{"formula": "(100)-oriented Hg8Cd3CrTe12 surface", "sg": "P1, No. 1", "xc": "r2SCAN+rVV10", "surface energy per unit area [J/m²]": 0.3}
{"formula": "ScGe (scandium monogermanide)", "sg": "Cmcm, No. 63", "case": "(111)-oriented surface", "xc": "DFT (r2SCAN)", "surface energy per unit area [J/m²]": 1.1}
{"formula": "HgMoO4", "sg": "I41/a", "case": "(001) surface", "xc": "DFT (r2SCAN)", "surface energy per unit area [J/m²]": 0.4}
{"formula": "(110)-oriented LaMgSi2 surface", "sg": "I4_1/amd, No. 141", "xc": "DFT (r2SCAN)", "surface energy per unit area [J/m²]": 1.1}
{"formula": "(116)-oriented ordered Mg0.2Hg0.8O surface", "sg": "I-4m2, No. 119", "xc": "r2SCAN+rVV10", "surface energy per unit area [J/m²]": 0.7}
{"formula": "(110)-oriented Gd3YTa12O36 surface", "sg": "Cm, No. 8", "xc": "DFT (r2SCAN)", "remark": "may be polar", "surface energy per unit area [J/m²]": 1.6}
{"formula": "(11-23)-oriented Y2Rh3Al surface", "sg": "R-3m, No. 166", "xc": "r2SCAN+rVV10", "surface energy per unit area [J/m²]": 1.9}
{"formula": "(001)-oriented D022 VNi3 surface", "case": "NM calculation", "xc": "DFT (r2SCAN)", "surface energy per unit area [J/m²]": 2.9}
{"formula": "(001)-oriented ordered Na0.0625Li0.9375TaO3 surface", "sg": "P-1, No. 2", "xc": "DFT (r2SCAN)", "surface energy per unit area [J/m²]": 0.7}
{"formula": "(001)-oriented α-phosphorus sesquisulfide surface", "sg": "Pnma, No. 62", "xc": "r2SCAN+rVV10", "surface energy per unit area [J/m²]": 0.1}
{"formula": "FeB2", "sg": "Pnma", "case": "(110) surface, no spin", "xc": "DFT (r2SCAN)", "surface energy per unit area [J/m²]": 3.0}
{"formula": "P4O6", "sg": "P21/m", "case": "(111) surface", "xc": "r2SCAN+rVV10", "surface energy per unit area [J/m²]": 0.1}
{"formula": "(011)-oriented BaIn2Te4 surface", "sg": "Cccm, No. 66", "xc": "r2SCAN+rVV10", "surface energy per unit area [J/m²]": 0.3}
{"formula": "(100)-oriented Y3In2Ga3O12 garnet surface", "xc": "DFT (r2SCAN)", "surface energy per unit area [J/m²]": 1.6}
{"formula": "(001)-oriented calcium metasilicate-walstromite surface", "xc": "DFT (r2SCAN)", "surface energy per unit area [J/m²]": 0.5}
{"formula": "Zn3Al2Te6", "sg": "R3", "case": "(11-23) surface", "xc": "r2SCAN+rVV10", "surface energy per unit area [J/m²]": 0.6}
{"formula": "Zr3AsTe3", "sg": "P63/m", "case": "(10-10) surface", "xc": "DFT (r2SCAN)", "surface energy per unit area [J/m²]": 0.6}
{"formula": "MgHgCd2Te4", "sg": "I-42m", "case": "(110) surface", "xc": "r2SCAN+rVV10", "surface energy per unit area [J/m²]": 0.4}
{"formula": "(001)-oriented ordered Cd0.25Zn0.75Se surface", "sg": "I-42m, No. 121", "xc": "r2SCAN+rVV10", "surface energy per unit area [J/m²]": 0.7}
{"formula": "Y15Ag16SbSe32", "sg": "P1", "case": "(1-11) surface", "xc": "DFT (PBEsol)", "surface energy per unit area [J/m²]": 0.5}
{"formula": "LiSn3Se4", "sg": "I4/mmm", "case": "(101) surface", "xc": "RPBE", "surface energy per unit area [J/m²]": 0.1}
{"formula": "Ti5Si3", "sg": "P63/mcm", "case": "(0001) surface", "xc": "DFT (r2SCAN)", "surface energy per unit area [J/m²]": 2.1}
{"formula": "(0001)-oriented Bi2SeS2 surface", "sg": "R3m, No. 160", "xc": "r2SCAN+D4", "surface energy per unit area [J/m²]": 0.1}
{"formula": "(111)-oriented Ti4WIr3 surface", "sg": "Im-3m, No. 229", "xc": "DFT (r2SCAN)", "surface energy per unit area [J/m²]": 2.8}